crystal & space group & case & functional & remark & result \\
\hline
LaPtAs & I41md & +1.5% biaxial strain in the (110) plane & r²SCAN & - & lowest optical phonon frequency at Γ (imaginary shown as negative) 36.66 cm^-1 \\
Ti$_{2}$HgCl$_{4}$ & C2/m & pressurized to 1.5 GPa & rVV10 & without LO-TO splitting & maximum zone-center phonon frequency (no LO-TO splitting) 385 cm^-1 \\
KLiSe & Pnma & - & PET-OMAD-S (machine-learned potential) & - & θ$_{D}$^el 269.4 K \\
Sc$_{2}$ZnGeO$_{6}$ & R3 & - & SevenNet-0 (machine-learned potential) & - & heat of formation -2.56 eV atom⁻¹ \\